First-principles data

Within r2SCAN on r2SCAN+rVV10 geometries, a C atom (bonded to 3 H and C; one of 3 alike) of intact adsorbed (3-aminopropyl)triethoxysilane on Ru(0001), with a full layer of H in fcc hollows (coverage 0.63 per nm²) (remark: at best metastable, as a reacted form is lower) is found to have a C Bader charge (ground state) of 0.00 e, a q$_{Bader}$(C) with the core hole (hole charge included) of -1.12 e, an extra electrons in the adsorbate's Bader volumes with the core hole relative to the ground state (overestimate of charge transfer) of 0.21 and a max–min spread in initial-state C 1s chemical shifts among like atoms of 0.26 eV.
The reaction O-Si(OEt)3* + NH2 → O-Si(OEt)2(OCHMe)* + NH3 (hydrogen abstraction by a radical; following O-H* + Si(OEt)4 → O-Si(OEt)3* + EtOH; the grafted Si is bonded to one O of the surface) on (101) face of α-cristobalite (SiO$_2$) bearing 4.9 single silanols (≡Si–OH) per square nanometre (1.63 nm² cell) was studied in HSE06-D3(BJ)//r2SCAN+rVV10 with a ωB97M-V cluster correction (remark: not checked against measurements; no other adsorption site was searched), where its reactant adsorption energy (negative if bound) equals -0.14 eV.
an extra Co atom in amorphous Zn2SiO4 (charge +2, mean over cells) was studied in PBEsol on r2SCAN geometries (remark: not checked against measurements; a learned potential made the glass), where its migration energy barrier to a distance of 10 Å, referenced to the lowest site equals 1.67 eV.
isolated Au(ads) at step B (triangular microfacet) of Pd(111) was studied in transition-state theory on PBEsol (remark: the same calculation in r2SCAN+rVV10 missed its lab check on barriers; the program warned about an electronic state; only a scale, as the barrier is under 3 kT), where its per-path rate constant for adatom hopping on the terrace at 250 °C equals 8.4e+10 s⁻¹ and its per-path rate constant for adatom hopping on the terrace at 400 °C equals 1.5e+11 s⁻¹.
an N vacancy with added H near the Al$_2$O$_3$/Al$_{0.25}$Ga$_{0.75}$N(0001) interface (1.5 Å into the Al0.25Ga0.75N from interface 1, the Ga face, (0001), of Al0.25Ga0.75N against Al2O3) was studied in r²SCAN (remark: one site in one model; the defect moves or rebonds away from this site; not checked against measurements), where its energy required to remove the H atom to a free neutral atom at fixed defect charge +1 equals 0.57 eV.
a single Ir adatom at an A step (with a square microfacet) of Ti(0001) was studied in transition-state theory on RPBE with PBEsol's prefactor (remark: the same calculation in r2SCAN+rVV10 missed its lab check on barriers; the adatom is metastable, as it's lower once it enters or rearranges the surface; the prefactor is assumed, and may be tenfold off), where its ledge-diffusion hop rate per path along the step bottom at 25 °C equals 6500 s⁻¹, its ledge-diffusion hop rate per path along the step bottom at 100 °C equals 330000 s⁻¹, its ledge-diffusion hop rate per path along the step bottom at 250 °C equals 3e+07 s⁻¹ and its ledge-diffusion hop rate per path along the step bottom at 400 °C equals 3.6e+08 s⁻¹.
Within DD-PBE0 on HSE06 geometries, a $\mathrm{C_{O}}$-$\mathrm{Si_{Al}}$ pair in sapphire (Al$_2$O$_3$) (charge +1, spin 1, about C1 symmetry, nucleus: Si with 5 O at 1.78 to 1.92 Å and 1 C at 1.83 Å, part of the defect, 1.83 Å from the atom with the most spin) (remark: the isotropic part lacks core polarization) is found to have an isotropic HFCC of ²⁹Si of 36.7 MHz and a b(²⁹Si) (A∥ = a + 2b) of -0.62 MHz.
A $\mathrm{C_{Si}}$-$\mathrm{C_{i}}$ pair in 4H-CSi (4H polytype, charge -1, spin 1/2, on the quasi-cubic site of Si, about Cs symmetry, nucleus: C with 3 C at 1.43 to 1.54 Å, part of the defect and with the most spin) was studied in HSE06, where its isotropic HFCC for ¹³C equals 87.5 MHz, its dipolar part of the ¹³C hyperfine interaction, (A∥ − A$_{iso}$)/2 equals 60.1 MHz, its spin density integrated over the atom's Voronoi cell equals 0.571 electrons, its s-orbital spin population in the atom's PAW sphere equals 0.023 electrons and its local p-channel spin population (PAW-sphere projection) equals 0.326 electrons.